Computed values

Q: What does optB86b-vdW give for a sheet of InTe (two layers, parallel, Te over a hollow) (remark: doubtful: it includes the strain energy of another functional's geometry)?
A: The interlayer binding energy E_b of the two sheets is 0.284 J m⁻².

Task: estimate the revPBE result for an ultrathin sheet of VSSe (bilayer, one layer rotated by 180°, Se directly above V).
Answer: density of states N(E) averaged over approximately E_F ± 0.2 eV 0.496 states/eV per atom, spin polarization ratio near the Fermi energy -1.64 % and maximum site-projected spin moment 0.806 Bohr magnetons

Q: What does r2SCAN meta-GGA give for B2 LiMg (Pm-3m)?
A: The bulk modulus K is 27 GPa.

Task: estimate the r2SCAN meta-GGA result for CaLaPbSn5 (Pmmm) (superlattice with 2/2 periodicity).
Answer: density of states N(E) averaged over approximately E_F ± 0.4 eV 0.429 states/eV per atom